Calculated properties

| Formula | Space group | Functional | Remark | Result |
|---|---|---|---|---|
| Fe16Ti3Zr4Sc | P-43m | PBEsol | - | volume 13.2 Å³ per atom |
| Ga2MnCl8 | Pc | r²SCAN+U+rVV10 | the magnetic order is undecided | magnetic moment 0.45 μB per atom |
| ScCoCuF7 | P2_1/c | r²SCAN+U | - | theoretical band gap 1.34 eV |
| phenacite-type trigermanium tetranitride | - | r2SCAN | - | electronic permittivity by r2SCAN 4.77 |
| LuSc2V3Ge3 | Immm | r2SCAN | - | shear modulus 61 GPa; Young's modulus 150 GPa |
| Ir4CoMn3 | P6_3/mmc | r2SCAN | - | volume 13.6 Å³ per atom |
| WTaCaC | Amm2 | r2SCAN | - | magnetic moment 0.01 μB per atom |
| MnLi6O4 | P-42m | r²SCAN+U | - | largest atomic moment 4.00 μB; magnetisation 0.00 T; lead of parallel spins over the best other order -4.6 meV per magnetic atom |
| NiMg3O4 | I4/mmm | PBEsol | - | formation energy -2.25 eV per atom |
| RuCoAs4 | P2/m | r2SCAN | - | magnetic moment 0.00 μB per atom |
| Mg3Rb2GeP4 | C222 | r²SCAN+rVV10 | - | density 2.91 g/cm³; energy above competing phases 19 meV/atom; cohesive energy 3.19 eV/atom |
| In2CuGe2N5 | Pna2_1 | r2SCAN | - | theoretical least direct gap 0.27 eV |
| TaGe9 | Cmcm | PET-MAD, harmonic, on a structure that the potential relaxed and DFT didn't | - | lowest optical phonon at Γ (negative if imaginary) by a learned potential 7 cm⁻¹; highest phonon at Γ without the LO shift by a learned potential 295 cm⁻¹; lowest phonon among the waves that double the cell (negative if imaginary) by a learned potential -66 cm⁻¹; most imaginary phonon (negative, or 0 if there is none) by a learned potential -66 cm⁻¹; top of the phonon spectrum by a learned potential 295 cm⁻¹ |
| Al6CuPd3Fe2 | P-3m1 | r2SCAN | - | bulk modulus 152 GPa |
| magnesium fluosilicate | R-3 | diffusion Monte Carlo on cohesion (with LDA's fixed nodes) | - | cohesive energy by diffusion Monte Carlo 5.11 eV per atom |
| Al2NbVTe6 | P1 | r²SCAN+rVV10 | - | largest atomic moment 2.46 μB; magnetisation 0.03 T; size of the spin polarisation at Fermi level 10 %; lead of parallel spins over the best other order -7 meV per magnetic atom |
| Ni3TeO6-type WFeMn2O6 | - | PBE0 | - | theoretical band gap 2.95 eV |
| Mn8Ti2ZrHf | P3m1 | r2SCAN | - | bulk modulus 84 GPa |
| Al2PdBaO5 | P2_1/c | r2SCAN | - | magnetic moment 0.00 μB per atom |
| Sc2YLaO6 | Pmc2_1 | r2SCAN | - | density 5.38 g/cm³; energy above competing phases 18 meV/atom; cohesive energy 7.14 eV/atom |
| VMgO2 | I4_1/amd | r²SCAN+U | - | density 4.58 g/cm³; energy above competing phases 9 meV/atom |
| Ga2Te | R-3m | r²SCAN+rVV10 | - | magnetic moment 0.00 μB per atom |
| Zn3ZrS5 | Pmc21 | r²SCAN+rVV10 | - | magnetic moment 0.00 μB per atom |
| CoWO6B | P1 | r²SCAN+U | the magnetic order is undecided | magnetic moment 0.00 μB per atom |